When the gas-phase conversion of GaFI₂ to GaI₃ via protonolysis by HI with release of HF is calculated with ωB97X-D3(BJ), the Ga-I distance (new bond in the first product) is 2.44 Å, the Ga-I Mayer bond order (new bond in the first product) is 1.18, the Hirshfeld charge on the Ga in the first product is 0.32 e, the H-F distance (new bond in the second product) is 0.93 Å and the H-F Mayer bond order (new bond in the second product) is 0.97.